First-principles data

Sr4MgZn3 (Pmm2, orthorhombic), Hf at the Sr position (HfSr) (next to 2 Mg and 5 Zn), 1 in 16 by WC -> DOS within ~0.4 eV of E_F 0.849 states/eV per atom
A15 Mo3Ge, Zr at the Mo position (ZrMo), 1 in 24 by DFT (r2SCAN) -> DOS within ~0.4 eV of E_F 0.472 states/eV per atom
In2Al2P3Sb (Cm) by hybrid DFT (HSE06) -> V/N 25 Å³ per atom
Ru2Cu7PtAl4 (Amm2, orthorhombic) by DFT (PBEsol) -> V/N 13 Å³ per atom